Task: estimate the TM result for neutral vanadium on the W site in WTi2VC4 (R-3m) (32-atom cell, from the pure elements) (remark: doubtful: it includes the strain energy of another functional's geometry).
Answer: ΔE_f -1.11 eV

Q: What does HSE06 hybrid DFT give for a neutral P self-interstitial in Ga3PAs2 (Pm) (24-atom cell, from the pure elements) (remark: doubtful: it includes the strain energy of another functional's geometry)?
A: The ΔE_f is 3.74 eV.

Task: estimate the DFT-LDA result for a neutral O vacancy (site 2 of 2) in ZnC4H4O4 (C2) (52-atom cell, from the pure elements) (remark: doubtful: it includes the strain energy of another functional's geometry).
Answer: ΔE_f 4.99 eV

Task: estimate the r2SCAN meta-GGA result for a neutral Pd vacancy (site 1 of 4) in LaPd9In2 (P4/mmm) (24-atom cell, from the pure elements).
Answer: ΔE_f 1.16 eV

Q: What does HSE06 hybrid DFT give for a neutral Si vacancy (site 1 of 6) in SnSi3C (R3m) (40-atom cell, from the pure elements) (remark: doubtful: it includes the strain energy of another functional's geometry)?
A: The ΔE_f is 2.07 eV.

Task: estimate the GGA-PBEsol result for neutral Xe at an interstitial site in YScCSe (R3m) (64-atom cell, from the pure elements).
Answer: ΔE_f 7.77 eV

Q: What does SCAN give for a neutral Ag vacancy in AgAuAl2O4 (P-6m2) (32-atom cell, from the pure elements) (remark: doubtful: it includes the strain energy of another functional's geometry)?
A: The ΔE_f is 0.37 eV.

Q: What does r2SCAN meta-GGA give for neutral Al on the Zr site (site 3 of 3) in Zr3Ta3Al2C4 (P3m1) (36-atom cell, from the pure elements)?
A: The ΔE_f is 3.50 eV.

Q: What does GGA-PBEsol give for a neutral Fe vacancy in Zr2FeAl3 (R-3m) (24-atom cell, from the pure elements)?
A: The ΔE_f is 1.77 eV.

Task: estimate the MS0 result for a neutral La vacancy in CaLa2In9 (P4/mmm) (24-atom cell, from the pure elements) (remark: doubtful: it includes the strain energy of another functional's geometry).
Answer: ΔE_f 3.08 eV

Q: What does vdW-DF2 give for a neutral O interstitial in ScHf3N2 (P-3m1) (36-atom cell, from the pure elements) (remark: doubtful: it includes the strain energy of another functional's geometry)?
A: The ΔE_f is -5.21 eV.

Q: What does r2SCAN+SOC give for neutral Sc on the Sr site (site 1 of 2) in Sr3ScTa2O9 (P-3m1) (30-atom cell, from the pure elements) (remark: doubtful: it includes the strain energy of another functional's geometry)?
A: The ΔE_f is 3.44 eV.

Task: estimate the PET-OMat-S (machine-learned potential) result for a neutral Si vacancy (9-fold site) in HfMoSi4 (P4/mmm) (24-atom cell, from the pure elements) (remark: doubtful: a label or description may not fit the structure that was computed).
Answer: ΔE_f 1.80 eV

Q: What does SevenNet-l3i5 (machine-learned potential) give for neutral Ta on the Cr site in Ta4MoCr (P4/mmm) (24-atom cell, from the pure elements)?
A: The ΔE_f is 0.68 eV.

Q: What does GGA-PBEsol give for a neutral Br vacancy in Tl2WCl4Br2 (C2/m) (36-atom cell, from the pure elements)?
A: The ΔE_f is 2.77 eV.

Q: What does HSE06 hybrid DFT give for neutral He at an interstitial site in Cr3N (P312) (24-atom cell, N-rich) (remark: doubtful: it includes the strain energy of another functional's geometry)?
A: The ΔE_f is 2.57 eV.

Q: What does GGA-PBEsol give for a neutral C interstitial in Ba8SrPt4 (P-1) (26-atom cell, from the pure elements)?
A: The ΔE_f is 2.18 eV.

Q: What does GGA-PBEsol give for a neutral Ta vacancy (site 2 of 3) in Ta3Nb2TiC6 (P1) (24-atom cell, from the pure elements) (remark: doubtful: it relaxed to a cell whose proportions differ from the given one's by over 8%)?
A: The ΔE_f is 5.31 eV.

Task: estimate the GGA-PBEsol result for a neutral O vacancy (site 1 of 3) in LaInO3 (P21/m) (30-atom cell, from the pure elements).
Answer: ΔE_f 3.66 eV

Task: estimate the HSE06 hybrid DFT result for a neutral In vacancy in Sc6ZnIn (P4/mmm) (32-atom cell, from the pure elements) (remark: doubtful: it includes the strain energy of another functional's geometry).
Answer: ΔE_f 4.06 eV

Task: estimate the DFT-LDA result for a neutral Si vacancy (site 8 of 11) in GeSi15 (Pmm2) (32-atom cell, Si-rich) (remark: doubtful: it includes the strain energy of another functional's geometry).
Answer: ΔE_f 3.51 eV

Task: estimate the GGA-PBEsol result for a neutral Al vacancy (site 1 of 2) in MnFeAl2 (I-4m2) (36-atom cell, from the pure elements).
Answer: ΔE_f 2.53 eV

Q: What does r2SCAN meta-GGA give for neutral Pd on the Bi site in Pd9ZnBi2 (P4/mmm) (24-atom cell, from the pure elements)?
A: The ΔE_f is 1.26 eV.

Task: estimate the MACE-MPA-0 (machine-learned potential) result for a neutral K vacancy (next to 1 Cl and 5 H) in K4H3Cl (Cmmm) (48-atom cell, from the pure elements).
Answer: ΔE_f 0.70 eV

Q: What does vdW-DF2 give for a neutral Ge self-interstitial in Hf3Ge (P1) (32-atom cell, Ge-rich) (remark: doubtful: it includes the strain energy of another functional's geometry)?
A: The ΔE_f is 2.31 eV.

Task: estimate the HSE06 hybrid DFT result for a neutral Ti vacancy (15-fold site) in Ti3Ni2Si3 (Cmcm) (48-atom cell, from the pure elements) (remark: doubtful: it includes the strain energy of another functional's geometry).
Answer: ΔE_f 3.70 eV

Task: estimate the r2SCAN meta-GGA result for a neutral O vacancy (site 1 of 3) in Mg5ZnO6 (P-3m1) (48-atom cell, from the pure elements).
Answer: ΔE_f 7.38 eV

Q: What does r2SCAN meta-GGA give for a neutral Ni vacancy (next to 3 Au, 3 Bi, 2 In and 6 Ni) in Ni3AuInBi (P3m1) (36-atom cell, from the pure elements)?
A: The ΔE_f is -0.83 eV.

Task: estimate the PET-OMAD-S (machine-learned potential) result for a neutral Pt vacancy in Pt2CuZn (I4/mmm) (32-atom cell, from the pure elements).
Answer: ΔE_f 1.42 eV

Task: estimate the GGA-PBEsol result for neutral Pb on the Na site in NaIrPb2O6 (R3) (40-atom cell, from the pure elements).
Answer: ΔE_f 1.23 eV

Q: What does r2SCAN meta-GGA give for neutral B on the Pt site (3-fold site) in Pt9Cu3B5 (P-62m) (34-atom cell, from the pure elements)?
A: The ΔE_f is 2.75 eV.

Task: estimate the HSE06 hybrid DFT result for a neutral Y vacancy (14-fold site) in Y6RhIn2 (P-62m) (27-atom cell, from the pure elements) (remark: doubtful: it includes the strain energy of another functional's geometry).
Answer: ΔE_f 1.85 eV